Simulation summary

| crystal | symmetry | case | method | result |
|---|---|---|---|---|
| Zr4Ru7Si6 | Im-3m, #229 | titanium-on-zirconium substitution, on 1 of 8 sublattice sites | DFT-PBEsol | density of states N(E) averaged over approximately EF ± 0.4 eV 0.664 states/eV per atom |
| HfNiAuAl | P-3m1, #164 | scandium-on-hafnium substitution, on 1 of 8 sublattice sites | HSE12s | density of states N(E) averaged over approximately EF ± 0.4 eV 0.335 states/eV per atom |
| La4AgGa | P4/mcc, #124 | - | DFT-r2SCAN | density of states N(E) averaged over approximately EF ± 0.4 eV 1.216 states/eV per atom |
| TiSnPt2Se8 | C2/m, #12 | neutral selenium vacancy (site 4 of 4), 24 atoms per supercell | DFT-r2SCAN | density of states N(E) averaged over approximately EF ± 0.4 eV 0.229 states/eV per atom |
| Mn4AlGe | Pmc21, #26 | - | DFT-r2SCAN | density of states N(E) averaged over approximately EF ± 0.4 eV 0.626 states/eV per atom; near-EF spin polarization -36.44 %; maximum site-projected spin moment 3.473 Bohr magnetons |
| ScGaAl | P-6m2, #187 | hafnium-on-scandium substitution, on 1 of 12 sublattice sites | r2SCAN+SOC | density of states N(E) averaged over approximately EF ± 0.4 eV 0.336 states/eV per atom |
| Hf4CN3 | P4/mmm, #123 | neutral carbon vacancy, 32 atoms per supercell | DFT-r2SCAN | density of states N(E) averaged over approximately EF ± 0.4 eV 0.273 states/eV per atom |
| Ba2PdAu3Zn4 | P-4m2 | neutral Au-on-Zn antisite (site 3 of 3), 30-atom cell | DFT-HSE06 | density of states N(E) averaged over approximately EF ± 0.4 eV 0.375 states/eV per atom |
| NiAgCu6 | Pm | - | DFT-HSE06 | density of states N(E) averaged over approximately EF ± 0.4 eV 0.258 states/eV per atom |
| CuRu2PtZn | C2/c, #15 | - | r2SCAN+SOC | density of states N(E) averaged over approximately EF ± 0.4 eV 1.016 states/eV per atom |
| ScPtNiSn | F-43m, #216 | - | DFT-r2SCAN | density of states N(E) averaged over approximately EF ± 0.4 eV 0.555 states/eV per atom |
| Ti5In2Bi | I4/mmm, #139 | cadmium-on-indium substitution, on 1 of 8 sublattice sites | DFT-r2SCAN | density of states N(E) averaged over approximately EF ± 0.4 eV 0.914 states/eV per atom |